r2SCAN+rVV10 gives the reaction Ru(dmpd)2 → Ru(dmpd)* + dmpd* (Ru(dmpd)2 = bis(2,4-dimethylpentadienyl)ruthenium) on amorphous HfO2 surface bearing 6.7 OH groups per nm² (slab cell with a surface area of 1.19 nm²) (remark: not checked against measurements; one patch of a glass that a learned potential made; other bonds change too) an energy of the adsorbed products relative to the separated reactants of 1.06 eV.
RPBE//rev-vdW-DF2 gives the migration of one CH3CH(CH2)CH3 group from surface-bound Al(CH3CH(CH2)CH3)3Cl to surface-bound TaCl4 to produce Al(CH3CH(CH2)CH3)2Cl* and Ta(CH3CH(CH2)CH3)Cl4* on the Al-terminated Al3Ta(110) slab (remark: this method puts whole depositions too far uphill; the program warned about an electronic state; a pose with a barely broken bond is lower) an energy of reaction with all species adsorbed separately of 0.65 eV.
optB88-vdW//r2SCAN+rVV10 gives the reaction [C2H3O2]* + MoCl5 → Cl* + [C2H3O2]MoCl4* at a full inhibitor layer of acetic acid (bound by AcOH + OH* → C2H3O2* + H2O; 5.6 per nm²), less one molecule per cell, on Cu2O(100) model of the Cu native oxide, with 5.6 bridging OH sites per nm² (slab cell with a surface area of 1.43 nm²) (remark: not checked against measurements; in the adsorbed product the ligand only bridges to the surface) an energy of the adsorbed products relative to the separated reactants of -1.34 eV.
rev-vdW-DF2 gives PH2(a) → PH(a) + H(a) on CoAl(110)-Al/Co (remark: not checked against measurements) an energy of reaction with all species adsorbed separately of -0.31 eV.
rev-vdW-DF2 gives dissociation of adsorbed HF into F* and H* on Mo(321) at a F precoverage of 10.8 nm⁻² (lateral cell area: 1.11 nm²) (remark: not checked against measurements) an energy of reaction with all species adsorbed separately of -0.73 eV.
optB88-vdW//rev-vdW-DF2 predicts that MoO(NH2)Cl2_ads → MoOCl2_ads + NH2_ads on Mo2N(001) (β phase, Mo/N surface termination) (remark: this method puts whole depositions too far uphill) has an energy of reaction with all species adsorbed separately of 0.80 eV.
r2SCAN+rVV10//rev-vdW-DF2 gives the reaction cyclo[C(CH2CH3)(SiI2)CHCHCHCH]* → cyclo[C(CH2CH3)(SiI)CHCHCHCH]* + I* on Si-terminated NiSi2(111) (remark: not checked against measurements) an energy of reaction with all species adsorbed separately of -0.57 eV.
rev-vdW-DF2//r2SCAN+rVV10 predicts that the reaction OH* + EtSH → SEt* + H2O (EtSH = ethanethiol) on amorphous SiO2 with 4.1 OH per nm² (1.45 nm² cell) (remark: not checked against measurements; one patch of a glass that a learned potential made; the slab has a lower form) has an energy of the adsorbed products relative to the separated reactants of 0.41 eV, a reaction energy from the separated reactants to the separated products of 0.47 eV and a gaseous product desorption energy of 0.06 eV.
ωB97M-V//r2SCAN+rVV10 gives the reaction Ge-H* + SiH3Cl → Ge-Cl* + SiH4 on dimerized Ge(100)-(2×1) surface saturated with one H atom per dimer atom (slab cell with a surface area of 1.28 nm²) (remark: not checked against measurements) an energy of the adsorbed products relative to the separated reactants of -0.11 eV, a reaction energy from the separated reactants to the separated products of 0.11 eV and a gaseous product desorption energy of 0.22 eV.
optB88-vdW//r2SCAN+rVV10 predicts that the reaction Ru(EtCp)2 → C14H17Ru* + H* (by C-H scission; Ru(EtCp)2 = bis(ethylcyclopentadienyl)ruthenium) at a full inhibitor layer of 3-hexyne (bound by hexyne → C6H9* + ½ H2; 3.4 per nm²) on clean (110) surface of tungsten (slab cell with a surface area of 1.48 nm²) (remark: not checked against measurements) has an energy of the adsorbed products relative to the separated reactants of 0.73 eV.
r2SCAN+rVV10 predicts that the reaction Ta(NMe2)5 → C10H29N5Ta* + H* (by C-H scission; Ta(NMe2)5 = pentakis(dimethylamido)tantalum) at a full inhibitor layer of acetylacetone (enol) (bound by Hacac → C5H7O2* + ½ H2; 2.5 per nm²), less one molecule per cell, on clean (0001) surface of ruthenium (slab cell with a surface area of 1.57 nm²) (remark: not checked against measurements; a product has no bond to the surface, and might desorb) has an energy of the adsorbed products relative to the separated reactants of -0.70 eV.
rev-vdW-DF2 gives the reaction Ni(EtCp)2* → Ni(cyclo[C(CHCH3)CHCHCHCH])(EtCp)* + H* on Al/Ni-terminated NiAl(110) (remark: this method puts whole depositions too far uphill) an energy of reaction with all species adsorbed separately of -0.38 eV.
rev-vdW-DF2 predicts that the reaction BH2Cl* → BHCl* + H* on Co(0001) (remark: not checked against measurements) has an energy of reaction with all species adsorbed separately of -0.06 eV.
HSE06-D3(BJ)//r2SCAN+rVV10 predicts that the reaction H2(g) + Cl* → H* + HCl(g) (exchange with a surface group; the two bonds swap partners) at a surface Ge atom next to Si on Si(001) surface with a 2×1 surface unit cell and Cl termination (lateral cell area of 2.36 nm²) (remark: not checked against measurements; other bonds change too) has a reaction energy from separated reactants to separated products of 0.52 eV, a reaction energy from separated reactants to adsorbed products, before desorption of 0.34 eV and a ΔE_des of the gaseous product of 0.18 eV.
HSE06-D3(BJ)//r2SCAN+rVV10 predicts that the reaction MoCl5 → MoCl5* (between the inhibitors) at a full inhibitor layer of acetic acid (bound by AcOH + OH* → C2H3O2* + H2O; 5.7 per nm²), less one molecule per cell, on native cobalt oxide, modelled as wurtzite CoO(0001) with 5.7 bridging OH/nm² (slab cell with a surface area of 1.40 nm²) (remark: not checked against measurements; its electronic state is in doubt) has an energy of the adsorbed products relative to the separated reactants of -1.27 eV.
rev-vdW-DF2 gives the reaction IrH(PF3)2* → IrH(PF3)* + PF3* on Al/Ir-terminated IrAl(110) (remark: this method puts whole depositions too far uphill) an energy of reaction with all species adsorbed separately of -0.42 eV.